## amorphous In-Zn oxide (In:Zn = 1:5), O atom (bonded to 1 In and 3 Zn; 2.99 Å from the defect) at interstitial H (charge +1; as a hydroxyl; nearest metals Zn at 2.3 Å, Zn at 2.3 Å, Zn at 2.6 Å, Zn at 2.6 Å and Zn at 2.7 Å)
HSE06 on r2SCAN geometries results
remark: such values missed their lab check; a learned potential made the glass
¹⁷O C_Q: -1.70 MHz

## amorphous multicomponent oxide with In, Ga and Zn cations in a mole ratio of 1:1:4, O atom (bonded to 2 In and 2 Zn; 2.92 Å from the defect) at interstitial H (charge -1; as H on metal; nearest metals Zn at 1.6 Å, Zn at 1.7 Å, Ga at 3.0 Å, Ga at 3.1 Å and Zn at 3.6 Å)
DFT (r2SCAN) results
remark: not checked against measurements; a learned potential made the glass; usually not the lowest form at this charge; without the cell's charged background, about 0.2 eV higher per unit of positive charge; with the core hole its sign may differ
ΔEB(O 1s, initial state) with respect to the pristine-film O average: 0.11 eV
ΔEB(O 1s, initial state) with respect to the same site in the defect-free cell: -0.01 eV

## a-HfO₂ with each replaced O exchanged for 2 F, 2.5 per nm², starting from the bare surface, recoil ejection of HfF from the surface, HfF pushed outward along the surface normal as a whole, 2 Hf-O and 2 Hf-F bonds to the substrate, Hf 1.83 Å under the highest atom, 1.19 nm² surface cell, 0 K
DFT (r2SCAN) results
remark: a learned potential made the glass
mean length of its Hf-O bonds to the surface before the kick: 1.96 Å
mean length of its Hf-F bonds to the surface before the kick: 2.10 Å
Hf-F interatomic distance within the group, before the kick: 1.90 Å
Σq_Bader of the group before the kick: 1.97 e
q_Bader of the kicked Hf (before the kick): 2.66 e
average QTAIM charge of the F atoms directly bonded to it before the impulse: -0.75 e

## La,H-codoped polar orthorhombic ZrO₂ (Pca2₁) with La on 3.12% of cation sites and H on 1.56% of anion sites, cell and ions relaxed to zero stress, single Zr₃₁LaO₆₃H SQS cell, single-domain state, 1 along the long axis, 3 along P measured from the fluorite phase
hybrid DFT (HSE06) results
remark: not checked against measurements
piezoelectric modulus d33: -1.7 pm/V
piezoelectric modulus d31: -4.6 pm/V
piezoelectric modulus d32: -2.4 pm/V
piezoelectric modulus d15: -4.3 pm/V
piezoelectric modulus d24: 6.8 pm/V
effective piezoelectric coefficient d33,f of a clamped film along c: -3.66 pm/V

## O_i in the interfacial region of HfO₂ on Ge(001), 0.5 Å into the Ge from interface 1, the upper (001) face of Ge against HfO2, bonded to 2 Ge at charge +2, bonded to 1 Ge + 1 Hf at charge -2
hybrid DFT (HSE06) results
remark: one site in one model; this method missed its lab check
isotropic 73Ge hyperfine parameter at the most spin-polarized atom in charge state +1: -183.8 MHz

## Co(CH₂CHCH₂)(CO)₃(a) → Co(CH₂CHCH₂)(CO)₂(a) + CO(a) on Si-terminated CoSi₂(111) with 5.4 adsorbed CH₃ per nm², 1.49 nm² of surface per periodic cell
optB88-vdW//rev-vdW-DF2 results
remark: the same calculation in rev-vdW-DF2 missed its lab check on clean surfaces' barriers; the surface itself rearranges; only an estimate, as no saddle converged; it binds differently on the clean surface
change in apparent activation energy relative to the clean surface, both measured from the gas phase: -0.47 eV

## bimolecular gas-phase exchange ScH₂Cl + AlH₃ → ScH₃ + AlH₂Cl
ωB97M-V//ωB97X-D3(BJ) results
remark: not checked against measurements
ΔHr(T = 298 K): 64.7 kJ mol⁻¹
ΔG of reaction at 100 °C and 1 bar: 65.2 kJ mol⁻¹
ΔG of reaction at 200 °C and 1 bar: 65.3 kJ mol⁻¹
ΔG of reaction at 300 °C and 1 bar: 65.3 kJ mol⁻¹
ΔG of reaction at 400 °C and 1 bar: 65.4 kJ mol⁻¹

## SiH₂I₂* dissociation to SiH₂I* and I* on the Co/Si-terminated CoSi(100) surface at a preadsorbed Cl coverage of 8.5 nm⁻², 1.17 nm² of surface per periodic cell
harmonic transition-state theory on RPBE//rev-vdW-DF2 results
remark: the saddle has no imaginary mode on a rigid slab; the surface itself rearranges; the layer rearranges into a higher form than its reference, and a lower one may exist; the barrier may be too low, as DFT didn't follow the whole path
log10 γ (reaction probability per gas-phase collision with the surface, no blocking by the layer, 300 °C): -41.7

## α-quartz SiO₂(0001) surface with 9.7 F atoms/nm², etch step (*O)SiF3 + CH3F(g) → *OCH3 + SiF4(g) (CH3F breaking the last Si-O back bond; once the site has reacted with 1 HF), computational cell spanning 1.44 nm² in the surface plane
rev-vdW-DF2//r2SCAN+rVV10 results
remark: not checked against measurements
pre-reaction adsorption energy (negative = favorable): -0.23 eV

## sphalerite-type CdTe, vacant Cd site adjacent to F on the Te site, minimum-energy configuration at every charge state
hybrid DFT (HSE06) results
remark: not checked against measurements
thermodynamic transition level ε(+1/-1) relative to the valence band maximum at a hydrostatic volumetric strain of -1.5%: 0.298 eV
thermodynamic transition level ε(+1/-1) relative to the valence band maximum at a hydrostatic volumetric strain of +1.5%: 0.394 eV
(+1/-1) transition level above the valence band maximum under -2% biaxial (001) in-plane strain, for the lowest-energy orientation: 0.297 eV
(+1/-1) transition level above the valence band maximum under +2% biaxial (001) in-plane strain, for the lowest-energy orientation: 0.324 eV
Fermi level above EV at which the stable charge state changes between +1 and -1, for the lowest-energy defect orientation at -1% strain under uniaxial stress along [110]: 0.315 eV
Fermi level above EV at which the stable charge state changes between +1 and -1, for the lowest-energy defect orientation at +1% strain under uniaxial stress along [110]: 0.342 eV

## protonolysis reaction TaI₅(g) + PH₃(g) → Ta(PH₂)I₄(g) + HI(g)
transition-state theory with Eckart tunneling on PW6B95-D3(BJ)//ωB97X-D3(BJ) results
remark: the same calculation in ωB97M-V missed its lab check on rates
log10 of the high-pressure-limit rate constant (cm³ molecule⁻¹ s⁻¹) at 100 °C: -22.2
log10 of the high-pressure-limit rate constant (cm³ molecule⁻¹ s⁻¹) at 200 °C: -20.4
log10 of the high-pressure-limit rate constant (cm³ molecule⁻¹ s⁻¹) at 300 °C: -19.1
log10 of the high-pressure-limit rate constant (cm³ molecule⁻¹ s⁻¹) at 400 °C: -18.2

## orthorhombic PbZrO₃, interstitial Na atom
DFT (r2SCAN) results
remark: this charge state isn't settled
shortest Na–O separation, defect charge -1: 2.18 Å

## β-Ga2O3 (C2/m), N on O's site next to a vacancy of Ga, on the Ga site with 4 O neighbours at a mean 1.84 Å and the O site with 3 Ga neighbours at a mean 1.87 Å, net spin 0 μB at charge +2 and 1 μB at charge +1
hybrid DFT (HSE06) results
remark: one charge is never the lowest (negative U); the same atoms are lower as another defect; it has rearranged away from the named sites
(+2/+1) level relative to the valence band maximum: 2.63 eV
(+2/+1) level's depth below the conduction band minimum: 1.58 eV

## dissociation of adsorbed HCHO into adsorbed CH₂ and O on CH₂CHCH₂-precovered Ir(111) (2.9 CH₂CHCH₂ per nm²), 1.03 nm² of surface per periodic cell
r2SCAN+rVV10//rev-vdW-DF2 results
remark: the same calculation in rev-vdW-DF2 missed its lab check on clean surfaces' barriers; any barrier to entering the layer is left out
transition-state energy referenced to the vapor-phase reactant: -0.22 eV

## monoclinic ZrO₂, Ta on the Zr site adjacent to Sc on the Zr site, minimum-energy configuration at every charge state
DD-r2SCAN results
remark: the supercell may bias an open shell's anisotropy; not checked against measurements
dΔE_f/dε for (001) in-plane biaxial strain (positive in tension), q = -1, εF = 0 at the VBM: 27 meV/%
strain coefficient of the formation energy for uniaxial stress along [100], tension positive, charge state q = -1, EF = VBM: -35 meV/%

## amorphous oxide of In and Ga in the atomic ratio 2:1, O atom (bonded to 1 In and 2 Ga; 2.61 Å from the defect) at interstitial H (charge -1; as a hydroxyl; nearest metals Ga at 2.3 Å, Ga at 2.4 Å, In at 2.6 Å, In at 2.8 Å and Ga at 3.0 Å)
DFT (r2SCAN) results
remark: not checked against measurements; a learned potential made the glass; it may ionize in a larger cell; metals trap two of the electrons, and in HSE06 such forms are almost never as stable as charge +1; includes a lasting rearrangement of the glass; without the cell's charged background, about 0.2 eV higher per unit of positive charge; with the core hole its sign may differ
ΔEB(O 1s, initial state) with respect to the pristine-film O average: -0.24 eV
ΔEB(O 1s, initial state) with respect to the same site in the defect-free cell: -0.21 eV

## dimerized Si(100)-(2×1) slab with one Si–NH₂ and one Si–H bond per dimer (all Si–NH₂ on the same side of the row), band of the Hf-Cl stretch of Cl bonded to Hf (the lower in wavenumber of 2 such; one mode per cell) at the reacting site after the step N-H* + HfCl4 → N-HfCl3* + HCl, cell covering 1.2 square nanometres
DFT (PBEsol) results
remark: not checked against measurements; the product may have lower forms; less sure, as it couples to atoms that were held
absolute IR intensity A per cell (E-field perpendicular to the surface): 0.1 km/mol

## amorphous oxide of In and Ga in the atomic ratio 1:1, O atom (neighbours Ga at 1.83 Å (which has 4 O), Ga at 1.90 Å (4 O), In at 2.13 Å (6 O)), quenched sample no. 6, free of defects, convolved with a 1 eV broadening function, energies calibrated on the observed peak of ZnO
LAK with a full core hole on r2SCAN geometries results
remark: such values missed their lab check; a learned potential made the glass
O K-edge onset energy (σ = 0.25 Mb): 532.12 eV
O K-edge XAS centroid (528–548 eV): 538.70 eV
photon energy of the 1st of 3 absorption maxima at the oxygen K edge: 536.2 eV
position of the 2nd of 3 oxygen K-edge absorption peaks: 538.6 eV
O K-edge absorption peak energy (3rd of 3 peaks): 543.4 eV

## β-Si₃N₄ (0001) facet functionalized with NH₂ at 6.0/nm² and NH at 6.0/nm², Hf atom (in a molecule with no bond to the surface; bonded to 4 N) of intact adsorbed Hf(NEtMe)4, areal coverage of 0.67 per square nanometer
r2SCAN ΔSCF on r2SCAN+rVV10 geometries results
remark: its lab check passed, but had no case like this; its calibration, in a metal, may not carry over; less sure for a transition metal in a compound
Hf 4f7/2 core-level binding energy (CLBE, from the surface's pre-adsorption vacuum level, aligned to one measured peak): 19.66 eV

## O atom taking the place of an N dangling-bond atom backed by two Al and one Ga, near the interface of Si₃N₄ deposited on polar-face Al₀.₂₅Ga₀.₇₅N, d = 1.0 Å into Al₀.₂₅Ga₀.₇₅N, interface 2: N-polar Al₀.₂₅Ga₀.₇₅N(0001̄)/Si₃N₄
hybrid DFT (HSE06) results
remark: one site in one model; shallow levels aren't counted
stable charge state across the Al₀.₂₅Ga₀.₇₅N band gap: 0.00 e

## WSi₂ (I4/mmm), C11b structure, uniaxial tension along [111], all other stress components relaxed
DFT (r2SCAN) results
stored elastic energy at 1% elongation: 2.2 meV per atom
stored elastic energy at 2.5% elongation: 13.1 meV per atom
stored elastic energy at 5% elongation: 49.4 meV per atom
stored elastic energy at 7.5% elongation: 103.3 meV per atom
stored elastic energy at 10% elongation: 170.0 meV per atom

## gaseous AlCl2(OEt), name: dichloro(ethoxo)aluminium
binary-encounter-Bethe (BEB) theory on G0W0 levels//ωB97X-D3(BJ) results
remark: this method missed its lab check
maximum total electron-impact ionization cross section: 16.5 Å²

## amorphous oxide of In and Zn in the atomic ratio 5:1, In atom (bonded to 6 O; 3.45 Å from the defect) at interstitial H (charge +1; as a hydroxyl; nearest metals In at 2.6 Å, In at 2.6 Å, In at 2.6 Å, In at 2.8 Å and In at 3.4 Å)
DFT (r2SCAN) results
remark: not checked against measurements; a learned potential made the glass; without the cell's charged background, about 0.2 eV higher per unit of positive charge; with the core hole its sign may differ
ΔEB(In 1s, initial state) with respect to the pristine-film In average: 0.28 eV
ΔEB(In 1s, initial state) with respect to the same site in the defect-free cell: 0.00 eV

## the aqueous cleavage of the Si-Si bond of Si(OH)3-SiH2PH2 (a cluster model of phosphorus-doped silicon) by HF2⁻, 3 further explicit waters, etchant at 1 mol/L, associative path
LC-ωPBE-D3(BJ)/SMD//B3LYP-D4 results
remark: this method missed its lab check
free energy of the pre-reaction complex with respect to the isolated reactants at 25 °C: 14.2 kJ mol⁻¹
Gibbs free energy difference ΔG at 25 °C of transition state 1 (Si-F formation accompanied by H transfer) with respect to the sum of the isolated reactants: 52.1 kJ mol⁻¹
ΔG of the first intermediate (adduct) vs. separated reactants at 25 °C: 43.0 kJ mol⁻¹
ΔG(separated reactants → TS2) for Si–Si bond cleavage at 25 °C: 77.4 kJ mol⁻¹
relative free energy of the bond-cleaved second intermediate bearing a new group on its center (25 °C, sum of isolated reactants set to zero): 51.3 kJ mol⁻¹
product-complex free energy at 25 °C, referenced to the free reactants: -94.4 kJ mol⁻¹

## clean GaAs(111)A-2×2, reaction Zn(C2H5)2(g) → ZnC2H5* + C2H5* (dissociative adsorption; ZnC2H5 goes to the As atom and C2H5 to the Ga atom) at two bonded surface atoms (bare Ga and bare As), 1.66 nm² cell
rev-vdW-DF2//r2SCAN+rVV10 results
remark: not checked against measurements
adsorption energy prior to reaction, negative for binding: -0.49 eV
overall reaction energy, from the separated reactants to the product: -1.46 eV

## nickel adatom on aluminum (100)
transition-state theory on RPBE results
remark: the same calculation in r2SCAN+rVV10 missed its lab check on barriers; the adatom is metastable, as it's lower once it enters or rearranges the surface; the prefactor is assumed, and may be tenfold off
adatom hop rate per path along the easy diffusion direction at 25 °C: 5.1e+06 s⁻¹
adatom hop rate per path along the easy diffusion direction at 100 °C: 1.1e+08 s⁻¹
adatom hop rate per path along the easy diffusion direction at 250 °C: 3.7e+09 s⁻¹
adatom hop rate per path along the easy diffusion direction at 400 °C: 2.8e+10 s⁻¹

## dimerized (100) surface of Si₀.₅Ge₀.₅ with (2×1) periodicity and one chlorine atom adsorbed on each dimer atom, Cl atom (in Cl2MoO2; bonded to Mo; one of 2 alike) of reacted MoO2Cl2 (turned into Cl3MoO2 (with Cl from the slab, on Si)), areal coverage of 0.82 per square nanometer
r2SCAN on r2SCAN+rVV10 geometries results
remark: one random arrangement of the alloy; other products may be lower; less sure, as electrons probably drifted into a level that the hole pulls down
Bader atomic charge q(Cl) in the core-hole final state, hole charge counted: 0.10 e
screening electrons gained by the adsorbate with the core hole (Bader count, which overstates charge transfer): 0.45

## W₂N (I4₁/amd), free-standing 1.18 nm thick (001) film, 18-layer slab, W termination on both surfaces, cleavage plane 0.14 Å above the next N plane, 300 K, transport along the higher-conductance in-plane ⟨100⟩ direction
PBEsol on rescaled r2SCAN geometries results
remark: not checked against measurements
Sharvin conductance per width GSh/W at a Fermi-level offset of -0.2 eV: 11.4 G₀/nm
Sharvin conductance per width GSh/W at a Fermi-level offset of -0.1 eV: 13.0 G₀/nm
Sharvin conductance per width GSh/W at a Fermi-level offset of +0.1 eV: 12.2 G₀/nm
Sharvin conductance per width GSh/W at a Fermi-level offset of +0.2 eV: 11.8 G₀/nm

## amorphous SiO_x network with stoichiometry x = 1.5 (represented by Si₄₄O₆₆), one Ar atom, at one cell's bottleneck, in a ring of 7 Si and 5 O atoms, centred 1.96 Å from the nearest atom of the undisturbed glass, closest contact Ar to O 2.54 Å, at the transition state
r2SCAN+rVV10 results
remark: the glass is a bond-switching model
highest harmonic normal-mode frequency of the gas species with the glass network fixed: 280 cm-1
harmonic wavenumber ν̃ of the 2nd highest guest mode in a rigid glass matrix: 170 cm-1

## amorphous In-Ga-Zn oxide (In:Ga:Zn = 2:1:1), O atom (bonded to 2 In and 1 Ga; 3.47 Å from the defect) at an O vacancy holding two H (charge 0; as two H on metals; the missing O was bonded to 3 In; nearest metals In at 1.9 Å, In at 2.1 Å, In at 2.3 Å, In at 3.1 Å and Ga at 3.4 Å)
DFT (r2SCAN) results
remark: such values missed their lab check; a learned potential made the glass
¹⁷O C_Q: 4.99 MHz
asymmetry ηQ of the quadrupole coupling tensor: 0.78

## MgO (Fm3̄m), Fe on the Mg site, charge 0, spin 2, about C2h symmetry, nucleus: Mg with 6 O at 2.06 to 2.11 Å, 4.21 Å from the atom with the most spin, mean of 4 alike
r2SCAN on HSE06 geometries results
remark: the isotropic part lacks core polarization
A_iso(²⁵Mg): -0.54 MHz
axial component b of the ²⁵Mg hyperfine tensor (A∥ = A_iso + 2b): -0.10 MHz

## lone In adatom on an octahedrally coordinated (1T) SnS₂ monolayer
r2SCAN+rVV10 results
remark: may depend on the cell and k-mesh
shortest interatomic distance to S at the equilibrium adsorption site (lowest in energy): 2.91 Å
adsorption height at the most stable site, measured from the clean surface's topmost atom: 2.03 Å
Bader charge at the most stable site: 0.70 e
adatom local spin magnetic moment, magnitude, by Hirshfeld analysis at the energetically most favorable site: 0.00 Bohr magnetons